Computed values

[PBEsol ΔSCF on r²SCAN+rVV10 geometries] clean (110) surface of copper, surface Cu atom (bonded to 11 Cu, and to Mo of the adsorbate; 1.1 Å below the adsorbate-free surface's top heavy atom) beside the adsorbed product of the step MoO2Cl2 → MoO2Cl* + Cl*, coverage 0.93 per nm² (remark: its lab check passed, but had no case like this; not fully relaxed in its magnetic state; the product may have lower forms): BE(Cu 2p3/2) relative to the Fermi edge with single-line experimental calibration = 932.77 eV, Cu 2p3/2 relative binding energy (substrate line set to zero) = -0.04 eV
[HSE06] interstitial O close to the interfaces between SiO₂ and both polar basal faces of 4H-SiC (model 3), 0.7 Å into the amorphous SiO2 from interface 1, the Si face, (0001), of 4H-SiC against SiO2, bonded to 1 C + 1 Si at charge +2, bonded to 2 Si at charge -2 (remark: one site in one model; a charge may be bound only by the small cell; this method missed its lab check): Hubbard U of the defect level, U_eff, with q = 0 as the middle charge state = 3.31 eV, Hubbard U of the defect level, U_eff, with q = -1 as the middle charge state = 0.14 eV
[r²SCAN] single La interstitial in bond-switching amorphous SiO₂ of ordinary density, charge +1, mean over cells (remark: the glass is a bond-switching model): La Bader charge, initial configuration of migration = 2.15 e, M_tot at the migration IS = 0.0 μB, minimum La–neighbour separation at the beginning of the migration path = 2.12 Å, glass strain energy at the initial minimum of the migration path = 8.29 eV
[PBEsol ΔSCF on HSE06 geometries] orthorhombic Hf₀.₅Zr₀.₅O₂(100) film on an amorphous SiO₂ substrate, Zr atom (bonded to 1 H at 1.90 Å and 6 O at 2.16 to 2.30 Å; bonded to the added H; 1.3 Å into the orthorhombic Hf0.5Zr0.5O2 from the interface) at an O vacancy with added 2 H (charge -2; 0.1 Å into the amorphous SiO2 from the interface) in a stack (remark: atoms' shifts narrowly missed their lab check; one small model of the interface; the alloy is an ordered stand-in): Zr 3d core-level shift (CLS) referenced to the same atom in the defect-free cell = -1.98 eV, Zr 3d core-level shift in the initial-state approximation, with respect to the same atom in the absence of the defect = -1.57 eV, ΔE_B^final(Zr 3d), screening term only, vs. the same atom without the defect = -0.41 eV
[GGA-PBEsol] indium antimonide (InSb) (space group F4̄3m), in shear on (111) along [1-10], other stresses relaxed (remark: the same calculation in r2SCAN missed its lab check): ideal shear strength (first maximum of the true stress) = 2.67 GPa
[r²SCAN] amorphous InGaO_x (In/Ga = 2/1), O atom (bonded to 4 In; 3.71 Å from the defect) at interstitial H (charge -1; as a hydroxyl; nearest metals Ga at 2.3 Å, In at 2.4 Å, In at 2.5 Å, In at 2.7 Å and In at 2.8 Å) (remark: such values missed their lab check; a learned potential made the glass; it may ionize in a larger cell; metals trap two of the electrons, and in HSE06 such forms are almost never as stable as charge +1): nuclear quadrupole coupling constant C_Q of ¹⁷O = 1.61 MHz, quadrupolar asymmetry parameter η_Q = 0.85
[PBEsol ΔSCF on r²SCAN+rVV10 geometries] bare m-HfO₂(001) surface, surface Hf atom (bonded to 6 O; 0.8 Å below the adsorbate-free surface's top heavy atom) beside intact adsorbed HCOOH, coverage 0.95 per nm² (remark: its lab check passed, but had no case like this; the surface is metastable, as it has a lower form; its calibration, in a metal, may not carry over; at best metastable, as a reacted form is lower; a bond of the surface opens; less sure for a transition metal in a compound): Hf 4f7/2 binding energy (referenced to the vacuum level of the adsorbate-free surface, calibrated to one measured line) = 21.95 eV
[r²SCAN] amorphous In-Ga oxide (In:Ga = 1:1), O atom (bonded to 1 In and 3 Ga; to 1 In and 2 Ga without the defect; 3.41 Å from the defect) at interstitial H (charge -1; as a hydroxyl; nearest metals Ga at 2.3 Å, Ga at 2.5 Å, In at 2.6 Å, Ga at 2.6 Å and In at 2.9 Å) (remark: not checked against measurements; a learned potential made the glass; metals trap two of the electrons, and in HSE06 such forms are almost never as stable as charge +1; includes a lasting rearrangement of the glass; without the cell's charged background, about 0.2 eV higher per unit of positive charge; with the core hole its sign may differ): initial-state O 1s binding energy relative to the average for oxygen in the defect-free film = 0.10 eV, initial-state O 1s core-level binding energy shift relative to the same atom in the defect-free structure = 0.09 eV
[LAK ΔSCF on r²SCAN geometries] amorphous GaZnO_x (Ga/Zn = 1/5), O atom (neighbours Zn at 1.92 Å (which has 4 O), Zn at 1.96 Å (4 O), Zn at 2.04 Å (5 O), Zn at 2.07 Å (4 O)), defect-free, quenched sample 3 (remark: not checked against measurements; a learned potential made the glass): O 1s BE shift vs. mean O BE of the defect-free film = -0.14 eV
[transition-state theory on PBEsol] isolated Mg atom adsorbed at the B-type ledge of Pd(111) (triangular microfacet geometry) (remark: the same calculation in r2SCAN+rVV10 missed its lab check on barriers; the program warned about an electronic state): single-path rate of terrace migration by hopping at 25 °C = 1e+11 s⁻¹
[HSE06 ΔSCF on r²SCAN geometries] amorphous InZnO_x (In/Zn = 2/1), O atom (of a hydroxyl; neighbours In at 2.17 Å (which has 6 O), In at 2.20 Å (6 O); H at 0.972 Å; 0.97 Å from the defect) at interstitial H (charge -1; as a hydroxyl; nearest metals In at 2.4 Å, In at 2.6 Å, Zn at 2.7 Å, Zn at 2.7 Å and In at 2.8 Å) (remark: a learned potential made the glass; it may ionize in a larger cell; metals trap two of the electrons, and in HSE06 such forms are almost never as stable as charge +1; without the cell's charged background, about 0.2 eV higher per unit of positive charge): O 1s BE shift vs. mean O BE of the defect-free film = 1.25 eV
[optB86b-vdW on r²SCAN geometries] Ti (space group P6₃/mmc), solute Rh atoms (remark: the same calculation in r2SCAN missed its lab check): equilibrium activation energy for diffusion by the interstitial mechanism, relative to its most stable site = 1.78 eV
[HISS] anatase (TiO₂), N substituting for O (NO), net spin 1 μB at charge 0 and 0 μB at charge -1 (remark: one charge is never the lowest (negative U); such values missed their lab check): relaxation energy in charge state 0, from the equilibrium geometry of charge state -1 = 1.30 eV, Huang–Rhys factor on the q = 0 potential energy surface, starting from the q = -1 structure = 22, energy of the effective phonon mode at charge 0, 1D configuration coordinate for the 0/-1 transition = 54 meV, relaxation energy in charge state -1, from the equilibrium geometry of charge state 0 = 1.31 eV, Huang–Rhys factor on the q = -1 potential energy surface, starting from the q = 0 structure = 21, energy of the effective phonon mode at charge -1, 1D configuration coordinate for the 0/-1 transition = 59 meV
[harmonic transition-state theory on rev-vdW-DF2] reaction AlH3(N(CH3)3)* → AlH3* + N(CH3)3* on Mo(110) precovered with 3.6 N(CH3)2 per nm², 1.12 nm² cell (remark: this method missed its lab check on clean surfaces' barriers; the layer rearranges into a higher form than its reference, and a lower one may exist; no saddle, and the path may rise further; may be too fast, as any rise to the separated fragments isn't counted): common logarithm of the reaction probability per surface collision from the gas phase at 300 °C, layer blocking not included = 0.0
[LDA] wurtzite AlN with 16.7% Mg and 16.7% Hf on the cation sublattice, (0001) film at +3% biaxial strain, one quasi-random Al32Mg8Hf8N48 cell, uniform polarization reversal through the layered hexagonal structure (remark: the same calculation in r2SCAN+rVV10 missed its lab check; real films switch at far lower fields): intrinsic coercive field from the maximum slope of the switching path, forward = 7.9 MV/cm, backward intrinsic coercive field (maximum-slope estimate from the switching path) = 7.3 MV/cm
[r²SCAN] non-crystalline In–Ga–Zn oxide with [In]:[Ga]:[Zn] = 3:2:1, Ga atom (bonded to 4 O; 3.87 Å from the defect) at an O vacancy (charge 0; the missing O was bonded to 1 In, 1 Ga and 1 Zn; nearest metals In at 1.8 Å, Ga at 2.5 Å, Zn at 2.6 Å, Zn at 2.7 Å and In at 3.3 Å) (remark: not checked against measurements; a learned potential made the glass; it may ionize in a larger cell; with the core hole its sign may differ): initial-state Ga 1s binding energy relative to the average for gallium in the defect-free film = -0.08 eV, initial-state Ga 1s core-level binding energy shift relative to the same atom in the defect-free structure = -0.03 eV
[collision-limit rate theory on CCSD(T)//ωB97X-D3(BJ)] the gas-phase insertion Ta(CH3)3Cl2 + SiF2 → Ta(SiClF2)(CH3)3Cl (remark: the same calculation in ωB97M-V missed its lab check on rates; no saddle was found, and the real rate may be far lower; may be far slower at low pressure): log10 k_∞ at 100 °C (upper limit, k_∞ in cm³ molecule⁻¹ s⁻¹) = -9.5, log10 k_∞ at 200 °C (upper limit, k_∞ in cm³ molecule⁻¹ s⁻¹) = -9.5, log10 k_∞ at 300 °C (upper limit, k_∞ in cm³ molecule⁻¹ s⁻¹) = -9.5, log10 k_∞ at 400 °C (upper limit, k_∞ in cm³ molecule⁻¹ s⁻¹) = -9.7
[HSE06] ZrSiO₄ (space group I4₁/amd), Pb substituting for Zr (PbZr) (remark: a charge may not be stable): spectral width of the emission at T = 300 K (h⁺ capture, initial q = -1) = 0.73 eV
[HSE06 on r²SCAN geometries] non-crystalline In–Ga–Zn oxide with [In]:[Ga]:[Zn] = 1:2:1, Zn atom (bonded to 4 O; to 5 O without the defect; 2.98 Å from the defect) at interstitial H (charge -1; as a hydroxyl; nearest metals Ga at 2.3 Å, Ga at 2.3 Å, Zn at 2.8 Å, Zn at 3.0 Å and In at 3.0 Å) (remark: such values missed their lab check; a learned potential made the glass; metals trap two of the electrons, and in HSE06 such forms are almost never as stable as charge +1; includes a lasting rearrangement of the glass): ⁶⁷Zn quadrupolar coupling constant C_Q = 17.0 MHz
[DD-PBE0 on HSE06 geometries] HfSiO4 (space group I41/amd), Cu on Hf's site, charge 0, spin 3/2, about Cs symmetry, nucleus: O with 1 Si at 1.67 Å and 1 Hf at 2.15 Å, 2.88 Å from the atom with the most spin (remark: a lower, rearranged state exists; the ground state is unsure): isotropic ¹⁷O HFCC = -17.4 MHz, ¹⁷O anisotropic hfi parameter (A∥ − a)/2 = -40.1 MHz, ¹⁷O C_Q = -13.3 MHz, Voronoi spin population of the atom = 0.765 electrons
[LAK with a full core hole on r²SCAN geometries] amorphous In-Ga-Zn oxide (In:Ga:Zn = 2:1:3), O atom (of a hydroxyl; neighbours Zn at 2.01 Å (which has 5 O), Zn at 2.01 Å (4 O), Zn at 2.02 Å (4 O); H at 0.971 Å; 0.97 Å from the defect) at interstitial H (charge +1; as a hydroxyl; nearest metals Zn at 2.2 Å, Zn at 2.4 Å, Zn at 2.4 Å, Zn at 2.5 Å and Zn at 3.2 Å), 1 eV broadening, energy scale calibrated to ZnO's measured peak (remark: such values missed their lab check; a learned potential made the glass; includes a lasting rearrangement of the glass): E_onset (O K-edge, σ = 0.25 Mb) = 533.65 eV, O K-edge absorption centroid position in the 528–548 eV window = 539.79 eV, O K-edge XAS peak position (1st of 2 peaks) = 535.4 eV, O K-edge XAS peak position (peak 2 of 2) = 538.4 eV
[r²SCAN+rVV10] rock salt GaN with Li on 2.08% of the cation sites and Si on 4.17% of the cation sites, stress-free, one quasi-random Ga45Si2LiN48 cell: cell volume per cation = 18.51 Å^3
[PBEsol on HSE06 geometries] h-BN (space group P63/mmc), Al on B's site next to Si on B's site, at the measured lattice, charge 0, spin 1/2, about C1 symmetry, nucleus: Al with 4 N at 1.75 to 2.07 Å, part of the defect, 2.78 Å from the atom with the most spin (remark: the isotropic part lacks core polarization): isotropic ²⁷Al HFCC = -3.52 MHz, ²⁷Al anisotropic hyperfine constant b (A∥ = a + 2b) = 0.68 MHz
[HISS] hexagonal La₂O₃ (space group P3̄m1), Co substituting for La (CoLa), net spin 6 μB at charge +2 and 5 μB at charge +1 (remark: the same atoms are lower as another defect; the spin is unsure; a lower electronic state was found; such values missed their lab check): vertical emission energy for radiative electron capture at charge state +2 = 3.47 eV, E_abs for electron photoemission to the conduction band from q = +1 (vertical) = 5.87 eV
[DD-r²SCAN] zinc oxide (ZnO), Te substituting for O (TeO), net spin 0 μB at charge +2 and 1 μB at charge +1: (+2/+1) CTL above the VBM = 1.08 eV, (+2/+1) CTL below the CBM = 2.27 eV
[LAK on r²SCAN geometries] amorphous InZnO_x (In/Zn = 1/1), In atom (bonded to 5 O; 3.68 Å from the defect) at interstitial H (charge +1; as a hydroxyl; nearest metals In at 2.6 Å, Zn at 2.6 Å, In at 2.6 Å, In at 2.7 Å and In at 3.2 Å) (remark: such values missed their lab check, which had only other elements; a learned potential made the glass): ¹¹⁵In quadrupolar coupling constant C_Q = 281 MHz
[r²SCAN-D4/SMD//B3LYP-D4] the aqueous cleavage of the Si-H bond of Si-H on the dimer of a nine-atom cage cut from Si(100) and capped with H (a cluster model of silicon) by OH⁻ with N(CH3)4⁺, 3 further explicit waters, etchant at 1 mol/L, its parts already together, associative path (remark: this method missed its lab check): Gibbs free energy of the reactant complex relative to the separated reactants at 25 °C = 26.6 kJ mol⁻¹, Gibbs free energy change at 25 °C from the separated reactants to transition state 1 (Si-O bond-forming step) = 48.2 kJ mol⁻¹, G_rel of the intermediate (adduct, 25 °C, separated reactants as reference) = 25.0 kJ mol⁻¹, Gibbs free energy ΔG at 25 °C of the second transition state, in which the Si–H bond breaks and hydrogen is transferred, referenced to infinitely separated reactants = 52.8 kJ mol⁻¹, Gibbs energy ΔG of the post-reactive complex relative to the reactants at infinite separation (25 °C) = -63.7 kJ mol⁻¹
[binary-encounter-Bethe (BEB) theory on Hartree-Fock orbitals with an ωB97M-V threshold] gaseous MgCp(SiH3), name: (cyclopentadienyl)(silyl)magnesium (remark: not checked against measurements): electron energy at the peak of the ionisation cross section = 64 eV
[LAK with a full core hole on r²SCAN geometries] amorphous In-Zn oxide (In:Zn = 1:5), O atom (neighbours Zn at 2.00 Å (which has 5 O), Zn at 2.01 Å (4 O), In at 2.03 Å (4 O), Zn at 2.08 Å (4 O)), defect-free, quenched sample 6, 1 eV broadening, energy scale calibrated to ZnO's measured peak (remark: such values missed their lab check; a learned potential made the glass): E_onset (O K-edge, σ = 0.25 Mb) = 531.32 eV, O K-edge absorption centroid position in the 528–548 eV window = 538.72 eV, O K-edge XAS peak position (1st of 4 peaks) = 534.0 eV, O K-edge XAS peak position (peak 2 of 4) = 538.5 eV, hν at O K-edge XAS peak 3 of 4 = 542.3 eV, energy of the 4th of 4 peaks in the oxygen K-edge X-ray absorption spectrum = 545.0 eV
[r²SCAN] Ge (space group Fd-3m), ordered alloy with As on 1 of 16 Ge sites, neutral Ge15As cell of symmetry F-43m, in shear on (111) along [11-2], other stresses relaxed: strain normal to the shear plane at 38.5% shear strain = -0.5 %, strain normal to the shear plane at 42% shear strain = -0.7 %
[r²SCAN on HSE06 geometries] alpha-Al₂O₃ (space group R3̄c), F substituting for O complexed with Ca substituting for Al (FO–CaAl), charge -1, spin 1/2, about C1 symmetry, nucleus: Al with 5 O at 1.81 to 2.04 Å, 2.72 Å from the atom with the most spin (remark: this charge is never the stable one; the isotropic part lacks core polarization): isotropic ²⁷Al HFCC = 134 MHz, ²⁷Al anisotropic hyperfine constant b (A∥ = a + 2b) = 8.29 MHz
[r²SCAN+rVV10] α-cristobalite SiO₂(101) with a single-silanol density of 4.9 nm⁻², band of the O-H stretch of weakly hydrogen-bonded OH bonded to Si (2 modes per cell) at the reacting site after the step O-HfCl3* + O → O-HfOCl2* + Cl (earlier: HfCl4 binds at O-H and loses Cl as HCl), 1.6 nm² cell (remark: such values missed their lab check in r2SCAN+rVV10; the product may have lower forms): lowest harmonic normal-mode frequency within the band = 3756 1/cm, ν̃_harm of the band's highest-wavenumber component = 3779 1/cm